With r2SCAN+U, we obtain for orthorhombic NbV₂O₆ (Pca2₁) a calculated energy gap of 0.9 eV.

Calculations on orthorhombic MgSiO₃ (Pnma) with r2SCAN yield a calculated energy gap of 5.5 eV. Experiment gives MgSiO3 (enstatite, Pbca) a band gap of 8.8 eV (300 K, normal-incidence specular reflectance).

Calculations on NiMo3Te3 (C2/m) with vdW-DF-cx yield a calculated energy gap of 0.0 eV.

With r2SCAN+U+rVV10, we obtain for monoclinic CoInTeO₅ (Pc) a calculated energy gap of 1.8 eV.

With r2SCAN+rVV10, we obtain for Zn2InCrS5 (Pm) a calculated energy gap of 1.4 eV.

With r2SCAN, we obtain for InTa2N2 (P21/c) a calculated energy gap of 0.0 eV.

With r2SCAN, we obtain for triclinic GeNbO₄ (P1) a calculated energy gap of 1.2 eV.

Calculations on triclinic K₁₅Zr₈ClO₂₄ (P1) with HSE06 yield a calculated energy gap of 4.1 eV.

With r2SCAN, we obtain for Mg3Co2Ru (P-3m1) a calculated energy gap of 0.0 eV.

Calculations on orthorhombic Li₂CdSnTe₄ (Pmn2₁) with G0W0 with spin-orbit coupling yield a calculated energy gap of 1.9 eV.

With r2SCAN, we obtain for rhombohedral Hf₈MnB₁₈ (R3̄m) a calculated energy gap of 0.0 eV.

Calculations on La2Ni2Te5 (Pbam) with r2SCAN+rVV10 yield a calculated energy gap of 0.0 eV.

With HSE06, we obtain for cubic AgSbO₃ (Pn3̄) a calculated energy gap of 1.9 eV. Measurements on AgSbO3 (phase not stated) find a band gap of 2.3 eV.

With r2SCAN+rVV10, we obtain for Cd4AlPTe4 (Cm) a calculated energy gap of 1.1 eV.

Calculations on cubic Li₃AlN₂ (Ia3̄) with HSE06 yield a calculated energy gap of 4.2 eV. In the lab, it shows a band gap of 4.4 eV (direct).

With r2SCAN, we obtain for MnRuCu3As (Cmcm) a calculated energy gap of 0.0 eV.